Calculated properties

ordered Sn0.5Ge0.5 (Pmma, No. 51), (001) facet, 6.2 Å film, hydrogen-capped by optPBE-vdW (remark: doubtful: it includes the strain energy of another functional's geometry) → surface formation energy with respect to the bulk and H2 molecules 0.962 J/m^2
SnGe5 (Cmc2_1, No. 36), (100) facet, 12.3 Å film, hydrogen-capped by PBEsol → surface formation energy with respect to the bulk and H2 molecules 0.353 J/m^2
SnSi2Ge3 (C2/m, No. 12), (110) facet, 7.9 Å film, hydrogen-capped by SCAN+rVV10 (remark: doubtful: it includes the strain energy of another functional's geometry) → surface formation energy with respect to the bulk and H2 molecules 0.321 J/m^2
Ge5Si (P2_1/m, No. 11), (010) facet, 6.0 Å film, hydrogen-capped by PBEsol → surface formation energy with respect to the bulk and H2 molecules 0.293 J/m^2
Ge (P43212), (100) surface, 14.8 Å film, hydrogen-capped by r2SCAN → surface formation energy with respect to the bulk and H2 molecules 0.409 J/m^2
SnGe4Si (I-4m2, No. 119), (100) facet, 8.2 Å film, hydrogen-capped by r2SCAN → surface formation energy with respect to the bulk and H2 molecules 0.304 J/m^2
GeSi2 (P2_1/m, No. 11), (010) facet, 7.8 Å film, hydrogen-capped by r2SCAN+rVV10 → surface formation energy with respect to the bulk and H2 molecules 0.301 J/m^2
SnGe4C (I-4m2, No. 119), (100) facet, 3.8 Å film, hydrogen-capped by PBEsol → surface formation energy with respect to the bulk and H2 molecules -0.037 J/m^2
Sn2SiGe3 (I-4m2, No. 119), (100) facet, 6.3 Å film, hydrogen-capped by PBEsol → surface formation energy with respect to the bulk and H2 molecules 0.331 J/m^2
SiSn (I213), (001) surface, 3.6 Å film, hydrogen-capped by PET-OMat-S (machine-learned potential) → surface formation energy with respect to the bulk and H2 molecules 0.073 J/m^2
ordered Ge0.4Si0.6 (C2/c, No. 15), (100) facet, 8.7 Å film, hydrogen-capped by PBEsol → surface formation energy with respect to the bulk and H2 molecules 0.352 J/m^2
Si (P2_1/m, No. 11), (010) facet, 11.5 Å film, hydrogen-capped by PBEsol → surface formation energy with respect to the bulk and H2 molecules 0.133 J/m^2
ordered Sn0.5Ge0.25Si0.25 (Ama2, No. 40), (100) facet, 8.5 Å film, hydrogen-capped by PBEsol → surface formation energy with respect to the bulk and H2 molecules 0.216 J/m^2
SnGe2 (I4_1/amd, No. 141), (001) facet, 18.0 Å film, hydrogen-capped by r2SCAN+D3(BJ)+SOC (remark: doubtful: it includes the strain energy of another functional's geometry) → surface formation energy with respect to the bulk and H2 molecules 0.585 J/m^2
Si3Ge2Sn (I-4m2, No. 119), (100) facet, 8.0 Å film, hydrogen-capped by r2SCAN → surface formation energy with respect to the bulk and H2 molecules 0.217 J/m^2
GeSi5 (P2/c, No. 13), (001) facet, 12.3 Å film, hydrogen-capped by PET-OMat-S (machine-learned potential) (remark: doubtful: the cells may differ in a second way, such as a distortion that only some of them made, so their differences needn't come from the stated change) → surface formation energy with respect to the bulk and H2 molecules 0.257 J/m^2
ordered Sn0.25Ge0.75 (Cmcm, No. 63), (001) facet, 4.2 Å film, hydrogen-capped by optB88-vdW → surface formation energy with respect to the bulk and H2 molecules 0.364 J/m^2
Ge2Si (C2, No. 5), (100) facet, 8.3 Å film, hydrogen-capped by PBEsol → surface formation energy with respect to the bulk and H2 molecules 0.469 J/m^2
ordered Sn0.4Ge0.2Si0.4 (C2/m, No. 12), (110) facet, 8.2 Å film, hydrogen-capped by LDA (remark: doubtful: it includes the strain energy of another functional's geometry) → surface formation energy with respect to the bulk and H2 molecules 0.130 J/m^2
Sn3Ge2Si (I-4m2, No. 119), (100) facet, 4.3 Å film, hydrogen-capped by LDA (remark: doubtful: it includes the strain energy of another functional's geometry) → surface formation energy with respect to the bulk and H2 molecules 0.204 J/m^2
ordered Sn0.25Si0.25Ge0.5 (Pmc2_1, No. 26), (010) facet, 21.3 Å film, hydrogen-capped by r2SCAN → surface formation energy with respect to the bulk and H2 molecules 0.404 J/m^2
Ge4Si (C2/m), (100) surface, 17.2 Å film, hydrogen-capped by PET-OMat-S (machine-learned potential) → surface formation energy with respect to the bulk and H2 molecules 0.355 J/m^2